AgAl (C2/m), (100) face, 4.1 Å film by vdW-DF-C09 -> E_vac − EF 4.17 eV
Ti4CrCN4 (R3m), Hf substituting for Ti (site 2 of 4), 1 in 16 by r2SCAN+rVV10 -> D(E) averaged from about 0.4 eV below to about 0.4 eV above EF 0.318 states/eV per atom, spin polarisation near the Fermi level -2.44 %, total spin magnetic moment of the cell 10.38 Bohr magnetons, maximum local spin moment 2.454 Bohr magnetons
thallium(I) astatide (Fm-3m), (001) face, 7.0 Å film by r2SCAN+rVV10+SOC -> calculated Eg 1.77 eV
TlCoBiCl6 (P312), (11-20) surface, 6.7 Å film by HISS -> net magnetization 0.33 μ_B/atom
Ni7As2Te (I4/mmm) by PBEsol -> cell volume per atom 12.9 Å3/atom
HfNb2Al2 (P4/mbm), Si incorporated on the Al sublattice (SiAl), 1 in 12 by rVV10 -> D(E) averaged from about 0.4 eV below to about 0.4 eV above EF 0.614 states/eV per atom
high-pressure clinoenstatite (MgSiO3) (C2/c), Nb substituting for Si, 1 in 8 by PBEsol -> substitutional energy 2.74 eV
tetragonal cerium dicarbide, (110) face, 10.5 Å film by r2SCAN (remark: doubtful: the average over energy may be far from the value at the Fermi level itself, and can even change the other way) -> D(E) averaged from about 0.2 eV below to about 0.2 eV above EF 1.798 states/eV per atom
BaMg2As2O8 (R-3), Sn incorporated on the As sublattice (SnAs), 1 in 8 by PBEsol+SOC -> total spin magnetic moment of the cell 1 Bohr magnetons, maximum local spin moment 0.478 Bohr magnetons, highest atom-resolved orbital moment mL in absolute value 0.179 Bohr magnetons
InAl5 (P4/mmm), (110) surface, 6.3 Å film by r2SCAN -> average distance from each atom to its closest neighbor 2.846 angstrom, geometric slab thickness excluding atomic radii 5.086 angstrom, smallest interatomic separation 2.775 angstrom
Mg13Mn (C2/m) by r2SCAN (remark: not the ground state) -> calculated Eg 0.00 eV
ditantalum pentoxide (Cmmm), neutral interstitial C (C_i), 28-atom cell by PBEsol -> calculated maximum bandgap in the neighbourhood of the Fermi energy 1.742 eV, calculated occupied-unoccupied gap 1.742 eV; vs experiment: undoped Ta2O5 (phase not stated): band gap = 3.9 eV
TaMoB (Cmcm) by SevenNet-0 (machine-learned potential) -> cell volume per atom 12.9 Å3/atom
InGa2N2As (P3m1) by optB88-vdW -> D(E) averaged from about 0.4 eV below to about 0.4 eV above EF 0.088 states/eV per atom
CaLaPt2Ni6B2 (P6/mmm), neutral B vacancy (VB), 36-atom cell by PBEsol -> D(E) averaged from about 0.4 eV below to about 0.4 eV above EF 0.656 states/eV per atom
Si2CN4 (Aea2), Rh incorporated on the Si sublattice (RhSi), 25% Rh by PBEsol+DMFT -> largest persistent d-electron local moment in the paramagnet 0.520 Bohr magnetons, largest instantaneous d-shell magnetic moment 1.343 Bohr magnetons
Hf2Sn2Ge4SO15 (Cm), middle pair by r2SCAN (remark: doubtful: it includes the strain energy of another functional's geometry) -> pair interaction energy (negative = attractive) -0.342 eV
Ti4BiSb3 (R3) by r2SCAN -> D(E) averaged from about 0.4 eV below to about 0.4 eV above EF 0.583 states/eV per atom, mixing energy relative to TiBi and TiSb in the P213 structure 5.700 meV per atom
wolframite-type nickel(II) molybdate, Ta incorporated on the Mo sublattice (TaMo), 1 in 4 by r2SCAN -> a-axis lattice constant 4.552 angstrom, unit-cell parameter b 5.626 angstrom, c-axis lattice parameter 4.900 angstrom, mean distance between the dopant and its 6 nearest neighbours 2.002 angstrom, ΔV/V (per-atom volumes) -0.445 %
chalcopyrite silver thioaluminate, Pb incorporated on the Ag sublattice (PbAg), 1 in 8 by PET-OMAD-S (machine-learned potential) -> substitutional energy 0.85 eV
MnCrFe4Pt2Pd4 (P-1) by PBEsol+DMFT -> largest persistent d-electron local moment in the paramagnet 3.886 Bohr magnetons, largest instantaneous d-shell magnetic moment 4.013 Bohr magnetons
MnPt7Ge2 (I4/mmm), (100) face, 5.9 Å film by PBEsol -> surface energy σ 1.87 J m⁻²
orthorhombic magnesium silicon nitride, Se incorporated on the N sublattice (SeN) (site 2 of 2), 6.25% Se by r2SCAN -> total spin magnetic moment of the cell 1 Bohr magnetons, maximum local spin moment 0.084 Bohr magnetons
ordered HgS0.6Se0.4 (C2), (100) face, 18.9 Å film by r2SCAN (remark: doubtful: it includes the strain energy of another functional's geometry) -> surface energy σ 0.28 J m⁻²
Zr3IrGa5 (P-62m), (10-10) face, 23.0 Å film by HSE06 -> calculated Eg 0.00 eV
YHBrI (P-6m2), La incorporated on the Y sublattice (LaY) (site 2 of 2), 1 in 8 by PET-OMat-S+D3(BJ) (machine-learned potential) -> substitutional energy -0.07 eV
Pt3TeS5 (Cm), sheet, 2 layers by rVV10 -> calculated smallest valence-to-conduction band gap at the same k-point 0.649 eV
magnesium boronitride (P63/mmc), Ti incorporated on the Mg sublattice (TiMg) (3-fold site), 1 in 24 by HSE06 (remark: doubtful: the moment doesn't fit the electron count, so bands are partly filled on this k-mesh) -> calculated maximum bandgap in the neighbourhood of the Fermi energy 1.014 eV, calculated occupied-unoccupied gap 0.000 eV, total spin magnetic moment of the cell 1 Bohr magnetons, maximum local spin moment 0.818 Bohr magnetons
SrSbAsO6 (P312), neutral O interstitial, 27-atom cell, from the pure elements by r2SCAN -> energy of formation 1.55 eV
HCuTlSeO5 (P21/m), Al incorporated on the Tl sublattice (AlTl), 1 in 4 by HISS (remark: not the ground state) -> calculated occupied-unoccupied gap 2.159 eV, total spin magnetic moment of the cell 2 Bohr magnetons, maximum local spin moment 0.796 Bohr magnetons
cadmium diarsenide (P21/c), (010) face, 8.0 Å film by r2SCAN -> EA 4.31 eV
Mg3RhGa2 (Immm) by r2SCAN+SOC (remark: doubtful: it includes the strain energy of another functional's geometry) -> ΔHf -0.36 eV/atom